{"compound": "La2Sc2O", "space_group": "P-3m1", "method": "r²SCAN", "G [GPa]": 19, "Young's modulus of elasticity [GPa]": 49}
{"compound": "SrAg2Se2", "space_group": "P-3m1", "method": "r²SCAN+rVV10", "G [GPa]": 19, "Young's modulus of elasticity [GPa]": 50}
{"compound": "magnesium zirconium oxide MgZrO₃", "space_group": "R3̄", "method": "r²SCAN+rVV10", "G [GPa]": 78, "Young's modulus of elasticity [GPa]": 201}
{"compound": "nickel zirconium nitride NiZr₂N₂", "space_group": "I4/mmm", "method": "r²SCAN", "G [GPa]": 139, "Young's modulus of elasticity [GPa]": 349}
{"compound": "holmium antimonide Ho₅Sb₃", "space_group": "P6₃/mcm", "method": "r²SCAN", "G [GPa]": 41, "Young's modulus of elasticity [GPa]": 105}
{"compound": "Y2(SO4)3", "space_group": "R-3c", "method": "r²SCAN", "G [GPa]": 19, "Young's modulus of elasticity [GPa]": 49}
{"compound": "GdZn", "space_group": "Pm-3m", "method": "r²SCAN", "G [GPa]": 32, "Young's modulus of elasticity [GPa]": 82}
{"compound": "gold fluoride Au₃F₈", "space_group": "P2₁/c", "method": "r²SCAN+D4", "G [GPa]": 12, "Young's modulus of elasticity [GPa]": 31}
{"compound": "potassium tin bromide K₂SnBr₆", "space_group": "P2₁/c", "method": "r²SCAN", "G [GPa]": 5, "Young's modulus of elasticity [GPa]": 12}
{"compound": "Sc₄TiCo₅ intermetallic", "space_group": "P4/mmm", "method": "r²SCAN", "G [GPa]": 71, "Young's modulus of elasticity [GPa]": 175}
{"compound": "RuPt3", "space_group": "P4/nmm", "method": "r²SCAN", "G [GPa]": 91, "Young's modulus of elasticity [GPa]": 247}
{"compound": "Co3GaN", "space_group": "Pm-3m", "method": "r²SCAN", "G [GPa]": 113, "Young's modulus of elasticity [GPa]": 291}